Task: estimate the r2SCAN+rVV10 result for HgZnO2 (space group P63/mmc).
Answer: total magnetic moment per atom 0.0 μ_B/atom

Q: What does r2SCAN+rVV10 give for monoclinic NiZnSb2F16 (space group P2_1/c)?
A: The total magnetic moment per atom is 0.0 μ_B/atom.

Q: What does r2SCAN give for orthorhombic LiI·H2O (space group Amm2)?
A: The total magnetic moment per atom is 0.0 μ_B/atom.

Q: What does r2SCAN give for trigonal Ti2N2Se (space group P-3m1)?
A: The total magnetic moment per atom is 0.0 μ_B/atom.

Q: What does r2SCAN+rVV10 give for ferroelectric Sn2P2S6?
A: The total magnetic moment per atom is 0.0 μ_B/atom.

Q: What does r2SCAN give for trigonal Ra5Cl2F8 (space group P3m1)?
A: The total magnetic moment per atom is 0.0 μ_B/atom.

Q: What does r2SCAN+rVV10 give for cubic copper technetium oxide (CuTcO4) (space group P-43m)?
A: The total magnetic moment per atom is 0.0 μ_B/atom.

Q: What does PBE give for hexagonal scandium gold silicide (ScAuSi) (space group P-6m2)?
A: The total magnetic moment per atom is 0.0 μ_B/atom.